Calculated properties

gas-phase dissociation MnCp(CO)2(CNMe) → MnCp(CO)2 + CNMe, CNMe: methyl isocyanide
functional: r2SCAN-D4//ωB97X-D3(BJ)
remark: not checked against measurements; the double hybrid and the other functionals disagree; a ground state's spin is unsure
BDE at 0 K: 2.34 eV

gas-phase dissociation V(NtBu)H3 → V(NtBu)H2 + H
functional: CCSD(T)//ωB97X-D3(BJ)
remark: not checked against measurements; some of this molecule's thresholds have a large triples correction
BDE at 0 K: 2.52 eV

the gas-phase dissociation MoOCl(OiPr) → MoCl(OiPr) + O
functional: CCSD(T)//ωB97X-D3(BJ)
remark: not checked against measurements; some of this molecule's thresholds have a large triples correction
BDE at 0 K: 6.87 eV

unimolecular decomposition of ZrCl3(NiPr2)(g) to ZrCl2(NiPr2)(g) and Cl(g)
functional: r2SCAN-D4//ωB97X-D3(BJ)
remark: not checked against measurements
BDE at 0 K: 5.11 eV

the gas-phase dissociation Cr(C2H4)(CO)4 → Cr(CO)4 + C2H4
functional: r2SCAN-D4//ωB97X-D3(BJ)
remark: not checked against measurements
BDE at 0 K: 1.51 eV

unimolecular decomposition of GaCl2(NiPr2)(g) to GaCl(NiPr2)(g) and Cl(g)
functional: PBE0-D3(BJ)//ωB97X-D3(BJ)
remark: not checked against measurements
BDE at 0 K: 4.29 eV

gas-phase dissociation BMe2(OSiMe3) → BMe2 + OSiMe3
functional: CCSD(T)//ωB97X-D3(BJ)
remark: not checked against measurements
BDE at 0 K: 6.51 eV

unimolecular decomposition of TaCl2Br3(g) to TaClBr3(g) and Cl(g)
functional: CCSD(T)//ωB97X-D3(BJ)
remark: not checked against measurements
BDE at 0 K: 3.51 eV